Simulation summary

Q: What does DFT-PBEsol give for perovskite SrTiO₃ with 6 Ti replaced by Hf in a supercell of 8 formula units (SQS, no configurational averaging, zero stress, space group: P21) (remark: not checked against measurements)?
A: The lowest non-acoustic phonon frequency at the gamma point (40-atom cell, LO-TO splitting omitted) is 64 1/cm and the highest zone-centre optical phonon frequency in the 40-atom cell without LO-TO splitting is 822 1/cm.

Q: What does DFT-HSE06 give for W at an interstitial site in 3C-silicon carbide?
A: The closest tungsten–carbon distance, charge state +4 is 1.82 Å, the closest tungsten–carbon distance, charge state +3 is 1.91 Å, the closest tungsten–carbon distance, charge state +2 is 1.83 Å, the closest tungsten–carbon distance, charge state +1 is 1.81 Å and the closest tungsten–carbon distance, charge state 0 is 1.81 Å.

Task: estimate the ωB97X-D3(BJ) result for gaseous HfCl3(O2CH)⁺ (doublet, cation of: trichloro(formato)hafnium).
Answer: Hirshfeld charge on Hf 0.86 e, lowest net atomic charge on Cl from Hirshfeld population analysis -0.05 e, Hirshfeld charge of the most positive chlorine atom 0.09 e, Hirshfeld charge on the formato ligand 0.00 e, Hirshfeld spin density on Hf 0.00 and minimum stockholder (Hirshfeld) spin population at an individual Cl atom 0.00

Q: What does rev-vdW-DF2 give for an adlayer of CH on Al/Sc-terminated Al3Sc(111) (1.16 nm² cell) (remark: not checked against measurements; the surface itself rearranges; may be far too high, as forms that rebuild the surface were set aside)?
A: The average formation energy per adsorbed species at 8.6 per square nanometre, relative to CH₄ and H₂ in the gas phase is 1.18 eV and the average formation energy per adsorbed species at 9.5 per square nanometre, relative to CH₄ and H₂ in the gas phase is 1.21 eV.

Q: What does ωB97M-V//ωB97X-D3(BJ) give for gaseous CHBrI (name: bromoiodomethyl radical) (remark: not checked against measurements)?
A: The ionization energy without geometry relaxation is 8.05 eV, the vertical EA is 0.82 eV, the AEA is 1.80 eV and the negative-ion vertical detachment energy is 2.77 eV.

Task: estimate the DFT-r2SCAN result for t-phase HfO₂ (P42/nmc) with 12.5% Gd (cation-site basis) and 3.12% compensating O vacancies (O-site basis) (ε_xx = ε_yy = +2% referred to the polar phase's (001) plane, this phase's own lowest-energy orientation, one SQS realization, Hf₂₈Gd₄O₆₂) (remark: the same calculation in r2SCAN+rVV10 missed its lab check; the tetragonal cell is distorted, and is tetragonal only on average).
Answer: average clamped static dielectric constant 23.8, clamped out-of-plane static dielectric constant with the c axis lying in the film plane 26.0, lowest principal clamped static permittivity ε^S 18.5, intermediate principal low-frequency dielectric constant at constant strain, ionic plus electronic 25.2 and largest principal static dielectric constant at fixed strain 27.5

Q: What does PBE0-D3(BJ)//ωB97X-D3(BJ) give for Si(OH)₃⁻ formation by electron attachment to gas-phase SiF(OH)₃ with loss of a neutral fluorine atom (remark: not checked against measurements)?
A: The minimum energy thermochemically required for the reaction at 0 K is 5.57 eV.

Q: What does transition-state theory on ωB97M(2)//PBE0-D3(BJ) give for the gas-phase reaction PH2(iBu) → PH + isobutane (remark: not checked against measurements; the program warned about an electronic state; the products need a change of spin)?
A: The log10 of the high-pressure-limit unimolecular rate constant k∞ in s⁻¹ at 200 °C is -15.0, the log10 of the high-pressure-limit unimolecular rate constant k∞ in s⁻¹ at 300 °C is -10.0 and the log10 of the high-pressure-limit unimolecular rate constant k∞ in s⁻¹ at 400 °C is -6.5.